First-principles data

Q: What does DFT-PBEsol give for the point defect Co_Ru in manganese ruthenium arsenide MnRu2As [Fm-3m] (sublattice concentration 1/16)?
A: The substitution energy is 0.1 eV.

Q: What does DFT-HSE06 give for the (11-20) surface plane of cesium sodium cadmium antimonide CsNaCd2Sb2 [P-3m1] (t_film = 9.7 Å)?
A: The calculated band gap is 1.1 eV.

Task: estimate the PET-OMat-S (machine-learned potential) result for the (100) surface plane of titanium chromium nitride TiCrN [P4/nmm] (t_film = 5.9 Å).
Answer: surface energy 2.8 J/m²

Q: What does DFT-r2SCAN give for the point defect As_Co× in CoAsS [Pmn2_1] (supercell size: 24 atoms)?
A: The density of states within about 0.4 eV of the Fermi level is 0.300 states/eV per atom.

Task: estimate the r2SCAN+SOC result for the titanium molybdenum nitride Ti4MoN4 [I4/m] (remark: doubtful: it includes the strain energy of another functional's geometry).
Answer: energy of formation -1.6 eV per atom

Task: estimate the r2SCAN+SOC result for the (110) surface of HfZr2Zn3 [P4/mmm] (4.6 Å film) (remark: doubtful: the cell's symmetry or starting geometry may have kept it from a lower structure).
Answer: density of states within about 0.2 eV of the Fermi level 1.370 states/eV per atom

Q: What does DFT-r2SCAN give for the (001) surface plane of manganese silicide MnSi2 [I4/mmm] (t_film = 14.6 Å) (remark: doubtful)?
A: The surface energy is 2.1 J/m².

Q: What does DFT-HSE06 give for Sr2Ga2TaNbO10 [P-1]?
A: The mean distance from Nb to its 6 nearest neighbours is 1.974 Å.

Task: estimate the DFT-PBEsol result for the (101) surface plane of Cr-Fe-Al compound CrFe5Al4 [P4/mmm] (t_film = 11.0 Å) (remark: doubtful).
Answer: net moment 0.4 μB per atom

Task: estimate the DFT-r2SCAN result for SnCsFBr2 [P2_1/m].
Answer: volume 32 Å³ per atom

Q: What does rVV10 give for Ti4HfS4Se6 [P3m1]?
A: The bulk modulus is 38 GPa.

Q: What does r2SCAN+D3(BJ) give for a neutral Sb vacancy (site 1 of 3) in ScSb3Se6 [Cm] (30-atom cell) (remark: doubtful)?
A: The net spin moment of the cell is 0.916 μB and the largest spin moment on one atom is 0.106 μB.

Task: estimate the DFT-HSE06 result for the (100) surface of KHBr2 [I4/mcm] (7.3 Å film).
Answer: electron affinity 1.8 eV

Task: estimate the BEEF-vdW result for the point defect Cu_Pd× in Mg-Pd-Cu compound MgPd2Cu [P4/mmm] (32-atom simulation cell, with respect to the elemental phases) (remark: doubtful: it includes the strain energy of another functional's geometry).
Answer: defect formation energy 0.7 eV

Task: estimate the DFT-PBEsol result for Sr4Ca2Pt3Li3 [P1].
Answer: energy of formation -0.5 eV per atom

Task: estimate the DFT-PBEsol result for the point defect Al_Li in ferroelectric TaLiO3 [R3c] (sublattice concentration 1/8) (remark: doubtful: the moment doesn't fit the electron count, so bands are partly filled on this k-mesh).
Answer: net spin moment of the cell 0.628 μB and largest spin moment on one atom 0.065 μB

Q: What does rSCAN give for a neutral Ge vacancy (next to 1 C) in Ge7C [P-43m] (32-atom cell)?
A: The density of states within about 0.4 eV of the Fermi level is 0.229 states/eV per atom.

Task: estimate the DFT-r2SCAN result for the (11-20) surface plane of potassium rhodium fluoride KRhF6 [R-3] (t_film = 11.2 Å).
Answer: net moment 0.2 μB per atom

Q: What does DFT-PBEsol give for CdHg5Te6 [P31m]?
A: The energy of mixing from HgTe and CdTe in the P63mc structure is 2.055 meV/atom.

Q: What does DFT-HSE06 give for the (100) surface of CaMnSb2 [P4/nmm] (6.4 Å film) (remark: not the ground state)?
A: The calculated band gap is 0.0 eV.

Q: What does DFT-HSE06 give for the point defect O_i× in platinum germanide Pt2Ge [I4/mmm] (supercell size: 24 atoms)?
A: The density of states within about 0.4 eV of the Fermi level is 0.217 states/eV per atom.

Q: What does DFT-r2SCAN give for CuAgB2S4 [I-4]?
A: The bulk modulus is 110 GPa.

Task: estimate the DFT-HSE06 result for the (11-20) surface plane of Pt-Ni-Ag compound Pt2NiAg [R-3m] (t_film = 6.8 Å) (remark: doubtful: it includes the strain energy of another functional's geometry).
Answer: surface energy 1.7 J/m²

Q: What does DFT-r2SCAN give for the point defect Mn_Cu in Ni-Cu-Al compound Ni2CuAl3 [P4/mmm] (sublattice concentration 1/4)?
A: The substitution energy is 0.3 eV.